Relaxed structures from a DFT study of Ni(CH2CHCH2) adsorbed on Si-terminated NiSi2(111) precovered with 15.6 Ni per nm²

They can include metastable forms and reference structures, such as a clean host or a free molecule. Learned potentials proposed many of the starting structures, and made any amorphous part.

A slab (C3H5Ni55Si72), relaxed in rev-vdW-DF2 with the first 54 atoms held:
135
Lattice="11.5344 0 0 -5.7672 9.9891 0 0 0 30" pbc="T T F"
Si 0 2.22 6
Si 3.845 2.22 6
Si 7.69 2.22 6
Si -1.922 5.55 6
Si 1.922 5.55 6
Si 5.767 5.55 6
Si -3.845 8.879 6
Si 0 8.879 6
Si 3.845 8.879 6
Ni 1.922 1.11 6.785
Ni 5.767 1.11 6.785
Ni 9.612 1.11 6.785
Ni 0 4.44 6.785
Ni 3.845 4.44 6.785
Ni 7.69 4.44 6.785
Ni -1.922 7.769 6.785
Ni 1.922 7.769 6.785
Ni 5.767 7.769 6.785
Si 0 0 7.57
Si 3.845 0 7.57
Si 7.69 0 7.57
Si -1.922 3.33 7.57
Si 1.922 3.33 7.57
Si 5.767 3.33 7.57
Si -3.845 6.659 7.57
Si 0 6.659 7.57
Si 3.845 6.659 7.57
Si 1.922 1.11 9.139
Si 5.767 1.11 9.139
Si 9.612 1.11 9.139
Si 0 4.44 9.139
Si 3.845 4.44 9.139
Si 7.69 4.44 9.139
Si -1.922 7.769 9.139
Si 1.922 7.769 9.139
Si 5.767 7.769 9.139
Ni 0 0 9.924
Ni 3.845 0 9.924
Ni 7.69 0 9.924
Ni -1.922 3.33 9.924
Ni 1.922 3.33 9.924
Ni 5.767 3.33 9.924
Ni -3.845 6.659 9.924
Ni 0 6.659 9.924
Ni 3.845 6.659 9.924
Si 0 2.22 10.709
Si 3.845 2.22 10.709
Si 7.69 2.22 10.709
Si -1.922 5.55 10.709
Si 1.922 5.55 10.709
Si 5.767 5.55 10.709
Si -3.845 8.879 10.709
Si 0 8.879 10.709
Si 3.845 8.879 10.709
Si -1.909 3.322 12.283
Si 1.937 3.323 12.29
Si 5.779 3.324 12.289
Si 0.014 6.649 12.284
Si -3.834 6.653 12.288
Si 3.858 6.652 12.283
Si -5.754 9.98 12.292
Si -1.912 9.983 12.282
Si 1.938 9.981 12.284
Ni 0.009 2.216 13.04
Ni 3.857 2.207 13.042
Ni 7.709 2.214 13.035
Ni -1.911 5.535 13.036
Ni 1.941 5.55 13.043
Ni 5.775 5.546 13.042
Ni -3.826 8.873 13.043
Ni 0.013 8.871 13.036
Ni 3.853 8.863 13.044
Si 1.929 1.105 13.931
Si 5.786 1.115 13.92
Si 9.626 1.091 13.923
Si 0.021 4.441 13.921
Si 3.854 4.423 13.931
Si 7.695 4.433 13.923
Si -1.914 7.749 13.926
Si 5.786 7.771 13.932
Si 1.933 7.762 13.958
Si -0.011 8.899 15.338
Si -0.006 2.231 15.386
Si 3.843 2.183 15.404
Si 7.734 2.215 15.387
Si -1.908 5.513 15.386
Si 1.955 5.555 15.397
Si 5.764 5.557 15.389
Si 3.851 8.85 15.399
Si -3.805 8.887 15.406
Ni 1.894 1.118 16.177
Ni 5.806 1.141 16.166
Ni 9.647 1.076 16.164
Ni 0.042 4.442 16.162
Ni 3.863 4.397 16.171
Ni 7.683 4.433 16.161
Ni -1.905 7.722 16.173
Ni 1.9 7.778 16.231
Ni 5.808 7.781 16.172
Ni -0.038 8.909 17.523
Ni 3.852 2.141 17.635
Ni -0.007 2.232 17.607
Ni 7.725 2.208 17.608
Ni -1.909 5.524 17.605
Ni 1.951 5.578 17.62
Ni 5.771 5.553 17.606
Ni 3.827 8.845 17.622
Ni -3.772 8.906 17.635
Si 1.938 3.327 18.106
Si 5.78 3.318 18.078
Si -3.829 6.656 18.109
Si 0.019 6.678 18.109
Si -5.756 9.982 18.078
Si 3.864 6.651 18.231
Si 1.92 9.955 18.184
Si -1.91 3.323 18.255
Si -1.901 9.97 18.562
Ni 1.904 1.119 18.746
Ni 5.808 1.124 18.746
Ni 9.624 1.083 18.714
Ni 3.859 4.411 18.703
Ni 7.69 4.435 18.722
Ni 0.025 4.453 18.713
Ni 5.796 7.78 18.705
Ni -1.906 7.723 18.762
Ni 1.92 7.753 18.938
Ni -0.039 8.917 19.849
C 1.937 7.562 20.976
H 1.64 6.516 21.115
H 3.001 7.744 21.168
C 1.038 8.553 21.526
H -0.757 7.342 21.749
C -0.34 8.354 21.755
H 1.475 9.522 21.796
H -0.912 9.101 22.308

A slab (C3H5Ni55Si72), relaxed in rev-vdW-DF2 with the first 54 atoms held:
135
Lattice="11.5344 0 0 -5.7672 9.9891 0 0 0 30" pbc="T T F"
Si 0 2.22 6
Si 3.845 2.22 6
Si 7.69 2.22 6
Si -1.922 5.55 6
Si 1.922 5.55 6
Si 5.767 5.55 6
Si -3.845 8.879 6
Si 0 8.879 6
Si 3.845 8.879 6
Ni 1.922 1.11 6.785
Ni 5.767 1.11 6.785
Ni 9.612 1.11 6.785
Ni 0 4.44 6.785
Ni 3.845 4.44 6.785
Ni 7.69 4.44 6.785
Ni -1.922 7.769 6.785
Ni 1.922 7.769 6.785
Ni 5.767 7.769 6.785
Si 0 0 7.57
Si 3.845 0 7.57
Si 7.69 0 7.57
Si -1.922 3.33 7.57
Si 1.922 3.33 7.57
Si 5.767 3.33 7.57
Si -3.845 6.659 7.57
Si 0 6.659 7.57
Si 3.845 6.659 7.57
Si 1.922 1.11 9.139
Si 5.767 1.11 9.139
Si 9.612 1.11 9.139
Si 0 4.44 9.139
Si 3.845 4.44 9.139
Si 7.69 4.44 9.139
Si -1.922 7.769 9.139
Si 1.922 7.769 9.139
Si 5.767 7.769 9.139
Ni 0 0 9.924
Ni 3.845 0 9.924
Ni 7.69 0 9.924
Ni -1.922 3.33 9.924
Ni 1.922 3.33 9.924
Ni 5.767 3.33 9.924
Ni -3.845 6.659 9.924
Ni 0 6.659 9.924
Ni 3.845 6.659 9.924
Si 0 2.22 10.709
Si 3.845 2.22 10.709
Si 7.69 2.22 10.709
Si -1.922 5.55 10.709
Si 1.922 5.55 10.709
Si 5.767 5.55 10.709
Si -3.845 8.879 10.709
Si 0 8.879 10.709
Si 3.845 8.879 10.709
Si -1.908 3.32 12.284
Si 1.935 3.322 12.283
Si 5.778 3.322 12.289
Si -3.834 6.654 12.282
Si 0.016 6.653 12.284
Si 3.857 6.651 12.29
Si -5.753 9.983 12.292
Si -1.911 9.983 12.288
Si 1.936 9.982 12.283
Ni 0.018 2.221 13.044
Ni 3.851 2.215 13.042
Ni 7.704 2.207 13.035
Ni -1.909 5.543 13.036
Ni 1.931 5.533 13.043
Ni 5.784 5.545 13.042
Ni -3.83 8.866 13.043
Ni 0.018 8.877 13.036
Ni 3.852 8.874 13.04
Si 1.929 1.093 13.932
Si 5.776 1.109 13.922
Si 9.635 1.108 13.923
Si 3.863 4.44 13.931
Si 7.694 4.421 13.92
Si -1.901 7.772 13.926
Si 1.931 7.751 13.921
Si 5.775 7.767 13.931
Si 0.011 4.434 13.958
Si -1.946 5.55 15.338
Si 0.028 2.23 15.4
Si 3.836 2.22 15.389
Si 7.716 2.184 15.387
Si 1.934 5.519 15.397
Si 5.798 5.571 15.404
Si -3.832 8.842 15.406
Si 0.039 8.886 15.386
Si 3.832 8.88 15.386
Ni 1.932 1.069 16.172
Ni 5.769 1.119 16.161
Ni 9.658 1.098 16.164
Ni 3.89 4.446 16.171
Ni 7.682 4.392 16.166
Ni -0.02 4.456 16.232
Ni 1.941 7.732 16.162
Ni -1.873 7.779 16.173
Ni 5.745 7.791 16.177
Ni -1.968 5.57 17.523
Ni 3.843 2.217 17.606
Ni 7.717 2.196 17.608
Ni 0.021 2.254 17.623
Ni 1.911 5.511 17.62
Ni 5.839 5.585 17.635
Ni -3.833 8.804 17.635
Ni 0.029 8.882 17.605
Ni 3.831 8.88 17.607
Si 5.783 3.326 18.078
Si -0.008 6.634 18.111
Si 3.854 6.649 18.105
Si -5.756 9.984 18.078
Si -1.912 9.979 18.107
Si 1.939 3.318 18.233
Si -1.894 3.351 18.184
Si 1.934 9.983 18.255
Si -3.818 6.652 18.566
Ni 1.927 1.081 18.705
Ni 5.771 1.113 18.721
Ni 9.64 1.114 18.715
Ni 3.876 4.443 18.703
Ni 7.697 4.398 18.746
Ni 1.923 7.742 18.713
Ni 5.749 7.782 18.746
Ni -1.875 7.781 18.761
Ni 0.012 4.451 18.939
Ni -1.976 5.569 19.849
C 0.173 4.544 20.98
H 0.929 5.326 21.117
H 0.549 3.532 21.173
C -1.134 4.827 21.533
H -0.987 6.987 21.749
H -1.754 3.963 21.804
C -1.653 6.119 21.756
H -2.588 6.241 22.306

A slab (C3H5Ni55Si72), relaxed in rev-vdW-DF2 with the first 54 atoms held:
135
Lattice="11.5344 0 0 -5.7672 9.9891 0 0 0 30" pbc="T T F"
Si 0 2.22 6
Si 3.845 2.22 6
Si 7.69 2.22 6
Si -1.922 5.55 6
Si 1.922 5.55 6
Si 5.767 5.55 6
Si -3.845 8.879 6
Si 0 8.879 6
Si 3.845 8.879 6
Ni 1.922 1.11 6.785
Ni 5.767 1.11 6.785
Ni 9.612 1.11 6.785
Ni 0 4.44 6.785
Ni 3.845 4.44 6.785
Ni 7.69 4.44 6.785
Ni -1.922 7.769 6.785
Ni 1.922 7.769 6.785
Ni 5.767 7.769 6.785
Si 0 0 7.57
Si 3.845 0 7.57
Si 7.69 0 7.57
Si -1.922 3.33 7.57
Si 1.922 3.33 7.57
Si 5.767 3.33 7.57
Si -3.845 6.659 7.57
Si 0 6.659 7.57
Si 3.845 6.659 7.57
Si 1.922 1.11 9.139
Si 5.767 1.11 9.139
Si 9.612 1.11 9.139
Si 0 4.44 9.139
Si 3.845 4.44 9.139
Si 7.69 4.44 9.139
Si -1.922 7.769 9.139
Si 1.922 7.769 9.139
Si 5.767 7.769 9.139
Ni 0 0 9.924
Ni 3.845 0 9.924
Ni 7.69 0 9.924
Ni -1.922 3.33 9.924
Ni 1.922 3.33 9.924
Ni 5.767 3.33 9.924
Ni -3.845 6.659 9.924
Ni 0 6.659 9.924
Ni 3.845 6.659 9.924
Si 0 2.22 10.709
Si 3.845 2.22 10.709
Si 7.69 2.22 10.709
Si -1.922 5.55 10.709
Si 1.922 5.55 10.709
Si 5.767 5.55 10.709
Si -3.845 8.879 10.709
Si 0 8.879 10.709
Si 3.845 8.879 10.709
Si -1.909 3.318 12.284
Si 1.936 3.322 12.283
Si 5.778 3.322 12.288
Si 3.858 6.65 12.292
Si -3.834 6.652 12.282
Si 0.016 6.651 12.283
Si -5.753 9.982 12.29
Si -1.91 9.983 12.289
Si 1.936 9.98 12.283
Ni 0.019 2.219 13.043
Ni 3.853 2.216 13.042
Ni 7.701 2.205 13.036
Ni -1.909 5.54 13.036
Ni 1.93 5.533 13.044
Ni 5.787 5.543 13.043
Ni -3.832 8.866 13.042
Ni 0.019 8.872 13.035
Ni 3.854 8.875 13.04
Si 1.933 1.093 13.93
Si 5.773 1.102 13.923
Si 9.633 1.111 13.921
Si 3.863 4.441 13.932
Si 7.699 4.419 13.926
Si -1.904 7.774 13.92
Si 1.937 7.75 13.923
Si 5.773 7.763 13.931
Si 0.011 4.431 13.958
Si -1.932 5.57 15.338
Si 0.033 2.223 15.396
Si 3.843 2.226 15.39
Si 7.702 2.182 15.386
Si 1.928 5.52 15.4
Si 5.807 5.555 15.406
Si -3.848 8.842 15.404
Si 0.045 8.871 15.387
Si 3.84 8.889 15.386
Ni 1.942 1.067 16.171
Ni 5.761 1.1 16.161
Ni 9.653 1.112 16.161
Ni -0.022 4.446 16.232
Ni 7.709 4.392 16.173
Ni 3.884 4.451 16.173
Ni 1.958 7.735 16.164
Ni -1.885 7.8 16.165
Ni 5.74 7.774 16.177
Ni -1.958 5.577 17.522
Ni 0.029 2.244 17.619
Ni 3.851 2.221 17.606
Ni 7.701 2.192 17.605
Ni 1.904 5.514 17.623
Ni 5.839 5.572 17.635
Ni -3.838 8.8 17.635
Ni 0.035 8.863 17.608
Ni 3.84 8.89 17.607
Si -1.904 3.345 18.1
Si 5.783 3.324 18.116
Si 3.857 6.65 18.078
Si -5.751 9.985 18.112
Si -1.908 9.975 18.078
Si 1.942 3.319 18.226
Si -0.002 6.623 18.189
Si 1.935 9.98 18.252
Si -3.823 6.637 18.552
Ni 1.938 1.08 18.703
Ni 5.768 1.102 18.722
Ni 9.637 1.122 18.712
Ni 3.872 4.448 18.705
Ni 1.936 7.741 18.715
Ni -1.882 7.78 18.746
Ni 5.749 7.775 18.746
Ni 7.709 4.392 18.763
Ni -0.003 4.418 18.937
Ni -1.959 5.584 19.849
C 0.036 4.198 20.968
H -0.257 3.15 21.099
H 1.098 4.383 21.167
C -0.872 5.181 21.517
H 8.873 3.96 21.72
C -2.249 4.974 21.74
H -0.439 6.15 21.799
H -2.825 5.709 22.305

A slab (C3H5Ni55Si72), relaxed in rev-vdW-DF2 with the first 54 atoms held:
135
Lattice="11.5344 0 0 -5.7672 9.9891 0 0 0 30" pbc="T T F"
Si 0 2.22 6
Si 3.845 2.22 6
Si 7.69 2.22 6
Si -1.922 5.55 6
Si 1.922 5.55 6
Si 5.767 5.55 6
Si -3.845 8.879 6
Si 0 8.879 6
Si 3.845 8.879 6
Ni 1.922 1.11 6.785
Ni 5.767 1.11 6.785
Ni 9.612 1.11 6.785
Ni 0 4.44 6.785
Ni 3.845 4.44 6.785
Ni 7.69 4.44 6.785
Ni -1.922 7.769 6.785
Ni 1.922 7.769 6.785
Ni 5.767 7.769 6.785
Si 0 0 7.57
Si 3.845 0 7.57
Si 7.69 0 7.57
Si -1.922 3.33 7.57
Si 1.922 3.33 7.57
Si 5.767 3.33 7.57
Si -3.845 6.659 7.57
Si 0 6.659 7.57
Si 3.845 6.659 7.57
Si 1.922 1.11 9.139
Si 5.767 1.11 9.139
Si 9.612 1.11 9.139
Si 0 4.44 9.139
Si 3.845 4.44 9.139
Si 7.69 4.44 9.139
Si -1.922 7.769 9.139
Si 1.922 7.769 9.139
Si 5.767 7.769 9.139
Ni 0 0 9.924
Ni 3.845 0 9.924
Ni 7.69 0 9.924
Ni -1.922 3.33 9.924
Ni 1.922 3.33 9.924
Ni 5.767 3.33 9.924
Ni -3.845 6.659 9.924
Ni 0 6.659 9.924
Ni 3.845 6.659 9.924
Si 0 2.22 10.709
Si 3.845 2.22 10.709
Si 7.69 2.22 10.709
Si -1.922 5.55 10.709
Si 1.922 5.55 10.709
Si 5.767 5.55 10.709
Si -3.845 8.879 10.709
Si 0 8.879 10.709
Si 3.845 8.879 10.709
Si -1.911 3.325 12.286
Si 1.932 3.323 12.289
Si 5.777 3.324 12.288
Si -3.835 6.657 12.285
Si 0.013 6.654 12.284
Si 3.859 6.657 12.294
Si -5.755 9.985 12.284
Si -1.912 9.982 12.288
Si 1.937 9.983 12.283
Ni 0.007 2.21 13.047
Ni 3.853 2.217 13.039
Ni 7.702 2.211 13.04
Ni 1.93 5.543 13.039
Ni 5.786 5.542 13.042
Ni -1.911 5.551 13.034
Ni -3.838 8.874 13.04
Ni 0.017 8.869 13.034
Ni 3.86 8.887 13.043
Si 1.938 1.101 13.928
Si 5.766 1.095 13.911
Si 0.003 4.43 13.92
Si 3.859 4.441 13.927
Si 7.708 4.434 13.924
Si -1.913 7.778 13.919
Si 1.945 7.767 13.923
Si 5.774 7.763 13.933
Si 9.621 1.11 13.966
Si 0.038 2.194 15.395
Si 3.855 2.24 15.396
Si 7.652 2.196 15.37
Si 1.932 5.546 15.385
Si 5.792 5.537 15.401
Si -1.906 5.585 15.373
Si -3.849 8.87 15.399
Si 0.029 8.854 15.385
Si 3.867 8.892 15.396
Ni 1.96 1.097 16.171
Ni 5.746 1.073 16.153
Ni 9.611 1.142 16.241
Ni -0.007 4.417 16.159
Ni 7.743 4.417 16.169
Ni 3.863 4.457 16.17
Ni -1.906 7.792 16.162
Ni 1.964 7.762 16.164
Ni 5.77 7.751 16.176
Si 9.605 3.321 17.535
Ni 0.021 2.188 17.625
Ni 3.866 2.237 17.617
Ni 7.656 2.192 17.581
Ni 1.928 5.537 17.597
Ni 5.814 5.518 17.625
Ni -1.906 5.592 17.594
Ni -3.837 8.859 17.625
Ni 0.02 8.861 17.61
Ni 3.868 8.907 17.617
Si 3.871 6.65 18.089
Si -1.909 9.983 18.117
Si 1.94 9.983 18.137
Si 1.935 3.331 18.192
Si -3.832 6.64 18.223
Si 0.029 6.656 18.2
Si -5.75 9.982 18.199
Si 5.79 3.335 18.267
Ni 1.947 1.104 18.727
Ni 5.775 1.098 18.709
Ni -0.012 4.43 18.688
Ni 7.778 4.398 18.745
Ni 3.855 4.45 18.733
Ni -1.904 7.769 18.741
Ni 1.956 7.761 18.707
Ni 5.772 7.754 18.722
Ni 9.617 1.081 18.902
Ni -1.763 3.361 19.757
C 9.38 0.746 20.867
H 8.339 0.429 21.002
H 4.333 9.957 21.136
C 9.687 2.081 21.338
H 7.681 2.916 21.31
C 8.743 3.132 21.454
H -0.833 2.245 21.729
H 8.969 4.002 22.076
